Calculated properties

We ran r²SCAN+U on Cu2Co(AsO4)2 (P-1) and found that its bulk modulus B is 69 GPa.
When ScZr4S8 (R-3m) is calculated with r²SCAN, the G-modulus is 44.8 GPa, the Young's modulus E is 110 GPa, the Poisson's ratio ν is 0.22, the ρ_calc is 3.99 g/cm3, the B is 64.2 GPa and the universal anisotropy is 0.53.